Q: What does HSE06 give for hexagonal TaYN₂ [P6₃/mmc, No. 194]?
A: The elastic stiffness c33 is 555.5 GPa, the elastic stiffness c44 is 185.1 GPa, the νH is 0.220, the polycrystalline P-wave velocity is 7.043 km/s, the transverse sound velocity vt of the polycrystalline aggregate is 4.221 km/s and the Debye temperature from elastic constants is 608.6 K.

Task: estimate the PBEsol result for hexagonal AlAu₂Ta [P6₃/mmc, No. 194].
Answer: elastic stiffness c33 304.1 GPa, elastic stiffness c44 51.72 GPa, νH 0.399, polycrystalline P-wave velocity 4.000 km/s, transverse sound velocity vt of the polycrystalline aggregate 1.638 km/s and Debye temperature from elastic constants 213.6 K

Q: What does PBEsol give for tetragonal HgCN₂ [I4̄2d, No. 122]?
A: The elastic stiffness c33 is 162.9 GPa, the elastic stiffness c44 is 8.12 GPa and the νH is 0.348.

Task: estimate the PBEsol result for tetragonal RhPtHf₄ [P4/mmm, No. 123].
Answer: elastic stiffness c33 196.1 GPa, elastic stiffness c44 83.13 GPa, Drude plasma energy ħω_p averaged over directions 4.634 eV, ħω_p,ab 4.762 eV, ħω_p,c 4.368 eV and ρ0λ averaged over transport directions 11.40 10⁻¹⁶ Ω m²

Q: What does HSE06 give for trigonal Ag₂Ni₃Mg [P3̄m1, No. 164]?
A: The elastic stiffness c33 is 226.0 GPa, the elastic stiffness c44 is 34.28 GPa, the νH is 0.356, the polycrystalline P-wave velocity is 4.546 km/s, the transverse sound velocity vt of the polycrystalline aggregate is 2.150 km/s and the Debye temperature from elastic constants is 300.4 K.

Q: What does PBEsol give for In2S2Se [I41md]?
A: The elastic stiffness c33 is 33.05 GPa, the elastic stiffness c44 is 11.66 GPa, the νH is 0.250, the polycrystalline P-wave velocity is 2.797 km/s, the transverse sound velocity vt of the polycrystalline aggregate is 1.615 km/s and the Debye temperature from elastic constants is 170.9 K.

Q: What does PBEsol give for tetragonal Al₂VZr [P4/mmm, No. 123]?
A: The elastic stiffness c33 is 159.5 GPa, the elastic stiffness c44 is 117.7 GPa, the Drude plasma energy ħω_p averaged over directions is 4.678 eV, the ħω_p,ab is 4.613 eV, the ħω_p,c is 4.805 eV and the ρ0λ averaged over transport directions is 11.03 10⁻¹⁶ Ω m².

Task: estimate the r2SCAN result for zircon-type BNbO₄.
Answer: elastic stiffness c33 634.8 GPa, elastic stiffness c44 159.2 GPa, νH 0.262, polycrystalline P-wave velocity 9.693 km/s, transverse sound velocity vt of the polycrystalline aggregate 5.508 km/s and Debye temperature from elastic constants 880.2 K

Q: What does PBEsol give for hexagonal CuLuSi [P6₃mc, No. 186]?
A: The elastic stiffness c33 is 125.8 GPa, the elastic stiffness c44 is 92.93 GPa, the νH is 0.228, the polycrystalline P-wave velocity is 4.856 km/s, the transverse sound velocity vt of the polycrystalline aggregate is 2.882 km/s and the Debye temperature from elastic constants is 372.2 K.

Q: What does PBEsol give for trigonal Nb₄Hf₂CN₅ [P3m1, No. 156]?
A: The elastic stiffness c33 is 459.0 GPa, the elastic stiffness c44 is 219.5 GPa, the νH is 0.276, the polycrystalline P-wave velocity is 7.118 km/s, the transverse sound velocity vt of the polycrystalline aggregate is 3.958 km/s and the Debye temperature from elastic constants is 591.5 K.

Task: estimate the PBEsol result for Mo6Sn2O [P-3m1].
Answer: elastic stiffness c33 329.6 GPa, elastic stiffness c44 64.64 GPa, νH 0.387, polycrystalline P-wave velocity 5.504 km/s, transverse sound velocity vt of the polycrystalline aggregate 2.359 km/s and Debye temperature from elastic constants 320.5 K

Task: estimate the HISS result for Ta2TiSi3C6 [P3m1].
Answer: elastic stiffness c33 405.9 GPa, elastic stiffness c44 62.31 GPa, νH 0.305, polycrystalline P-wave velocity 7.342 km/s, transverse sound velocity vt of the polycrystalline aggregate 3.890 km/s and Debye temperature from elastic constants 567.4 K

Task: estimate the PBEsol result for rhombohedral Cu₃K₃P₂ [R3̄m, No. 166].
Answer: elastic stiffness c33 59.29 GPa, elastic stiffness c44 16.92 GPa, νH 0.302, polycrystalline P-wave velocity 3.804 km/s, transverse sound velocity vt of the polycrystalline aggregate 2.027 km/s and Debye temperature from elastic constants 238.9 K

Task: estimate the PBEsol result for trigonal Cu₂Be₂Ca₃As₄ [P3̄m1, No. 164].
Answer: elastic stiffness c33 103.7 GPa, elastic stiffness c44 37.91 GPa, νH 0.244, polycrystalline P-wave velocity 5.388 km/s, transverse sound velocity vt of the polycrystalline aggregate 3.135 km/s and Debye temperature from elastic constants 390.8 K

Task: estimate the PBEsol+D3(BJ) result for LiMgP [R-3m].
Answer: elastic stiffness c33 107.4 GPa, elastic stiffness c44 38.37 GPa, νH 0.204, polycrystalline P-wave velocity 7.502 km/s, transverse sound velocity vt of the polycrystalline aggregate 4.573 km/s and Debye temperature from elastic constants 582.1 K

Q: What does HSE06 give for tetragonal PtPdZr₄ [P4/mmm, No. 123]?
A: The elastic stiffness c33 is 158.5 GPa, the elastic stiffness c44 is 66.08 GPa, the νH is 0.323, the polycrystalline P-wave velocity is 4.774 km/s, the transverse sound velocity vt of the polycrystalline aggregate is 2.442 km/s and the Debye temperature from elastic constants is 300.4 K.

Q: What does PBEsol give for rhombohedral Al₃RhHf₂ [R3̄m, No. 166]?
A: The elastic stiffness c33 is 285.6 GPa, the elastic stiffness c44 is 92.76 GPa, the Drude plasma energy ħω_p averaged over directions is 3.794 eV, the ħω_p,ab is 3.406 eV, the ħω_p,c is 4.470 eV and the ρ0λ averaged over transport directions is 13.41 10⁻¹⁶ Ω m².

Task: estimate the PBEsol result for rhombohedral ordered In₀.₆Ga₀.₂Al₀.₂Sb [R3m, No. 160].
Answer: elastic stiffness c33 88.98 GPa, elastic stiffness c44 20.83 GPa, νH 0.285, theoretical Vickers hardness (Hv, empirical model) 3.498 GPa, polycrystalline P-wave velocity 3.777 km/s and transverse sound velocity vt of the polycrystalline aggregate 2.071 km/s

Q: What does HSE06 give for tetragonal Ga₃La₂Mg [P4/mmm, No. 123]?
A: The elastic stiffness c33 is 113.5 GPa, the elastic stiffness c44 is 41.70 GPa and the νH is 0.257.

Q: What does HSE06 give for tetragonal CoLuSi [P4/nmm, No. 129]?
A: The elastic stiffness c33 is 142.8 GPa, the elastic stiffness c44 is 81.97 GPa, the νH is 0.209, the polycrystalline P-wave velocity is 5.032 km/s, the transverse sound velocity vt of the polycrystalline aggregate is 3.051 km/s and the Debye temperature from elastic constants is 395.1 K.

Task: estimate the PBEsol result for tetragonal VNb₃Ta₄ [P4/mmm, No. 123].
Answer: elastic stiffness c33 283.8 GPa, elastic stiffness c44 50.47 GPa, νH 0.375, polycrystalline P-wave velocity 4.569 km/s, transverse sound velocity vt of the polycrystalline aggregate 2.041 km/s and Debye temperature from elastic constants 266.4 K

Task: estimate the PBEsol result for tetragonal Ca₆La₃SrK₂ [I4mm, No. 107].
Answer: elastic stiffness c33 14.75 GPa, elastic stiffness c44 11.62 GPa, highest Gamma-point phonon wavenumber of the calculated cell 164.2 cm-1, νH 0.263, polycrystalline P-wave velocity 2.989 km/s and transverse sound velocity vt of the polycrystalline aggregate 1.695 km/s

Q: What does PBEsol give for tetragonal Zn₂La₃ [I4/mmm, No. 139]?
A: The elastic stiffness c33 is 48.01 GPa, the elastic stiffness c44 is 28.68 GPa, the Drude plasma energy ħω_p averaged over directions is 3.386 eV, the ħω_p,ab is 3.799 eV, the ħω_p,c is 2.352 eV and the ρ0λ averaged over transport directions is 17.36 10⁻¹⁶ Ω m².

Task: estimate the PBEsol result for tetragonal NbTi₃C₂N₂ [P4mm, No. 99].
Answer: elastic stiffness c33 636.4 GPa, elastic stiffness c44 176.6 GPa, νH 0.219, polycrystalline P-wave velocity 9.695 km/s, transverse sound velocity vt of the polycrystalline aggregate 5.814 km/s and Debye temperature from elastic constants 891.0 K

Task: estimate the PBEsol result for hexagonal AlMo₂TaB₈ [P6/mmm, No. 191].
Answer: elastic stiffness c33 473.1 GPa, elastic stiffness c44 92.48 GPa, νH 0.251, polycrystalline P-wave velocity 7.870 km/s, transverse sound velocity vt of the polycrystalline aggregate 4.535 km/s and Debye temperature from elastic constants 727.9 K

Q: What does SG4 give for tetragonal Al₂SrS₄ [I422, No. 97]?
A: The elastic stiffness c33 is 126.8 GPa, the elastic stiffness c44 is 25.40 GPa, the νH is 0.237, the polycrystalline P-wave velocity is 5.065 km/s, the transverse sound velocity vt of the polycrystalline aggregate is 2.974 km/s and the Debye temperature from elastic constants is 346.8 K.

Task: estimate the r2SCAN result for rhombohedral NiPtSi₄ [R3̄m, No. 166].
Answer: elastic stiffness c33 238.3 GPa, elastic stiffness c44 36.28 GPa, νH 0.428, polycrystalline P-wave velocity 5.287 km/s, transverse sound velocity vt of the polycrystalline aggregate 1.870 km/s and Debye temperature from elastic constants 259.0 K

Task: estimate the PBEsol result for tetragonal Ru₂YCaSi₂ [P4mm, No. 99].
Answer: elastic stiffness c33 108.0 GPa, elastic stiffness c44 39.29 GPa, Drude plasma energy ħω_p averaged over directions 2.852 eV, ħω_p,ab 3.081 eV, ħω_p,c 2.327 eV and ρ0λ averaged over transport directions 19.70 10⁻¹⁶ Ω m²

Q: What does PBEsol give for rhombohedral InYSe₂ [R3m, No. 160]?
A: The elastic stiffness c33 is 82.93 GPa, the elastic stiffness c44 is 20.05 GPa, the νH is 0.281, the polycrystalline P-wave velocity is 3.557 km/s, the transverse sound velocity vt of the polycrystalline aggregate is 1.962 km/s and the Debye temperature from elastic constants is 216.1 K.

Q: What does PBEsol give for tetragonal ZrSc₄Mg [P4/mmm, No. 123]?
A: The elastic stiffness c33 is 78.07 GPa, the elastic stiffness c44 is 51.62 GPa, the Drude plasma energy ħω_p averaged over directions is 3.006 eV, the ħω_p,ab is 3.348 eV, the ħω_p,c is 2.165 eV and the ρ0λ averaged over transport directions is 15.31 10⁻¹⁶ Ω m².

Q: What does PBEsol give for rhombohedral BiFrF₆ [R3̄, No. 148]?
A: The elastic stiffness c33 is 22.44 GPa, the elastic stiffness c44 is 2.85 GPa, the νH is 0.255, the polycrystalline P-wave velocity is 1.692 km/s, the transverse sound velocity vt of the polycrystalline aggregate is 0.970 km/s and the Debye temperature from elastic constants is 117.8 K.

Task: estimate the PBEsol result for trigonal Al₂MoNb₃C₂ [P3m1, No. 156].
Answer: elastic stiffness c33 303.7 GPa, elastic stiffness c44 151.3 GPa, νH 0.231, polycrystalline P-wave velocity 7.227 km/s, transverse sound velocity vt of the polycrystalline aggregate 4.274 km/s and Debye temperature from elastic constants 584.9 K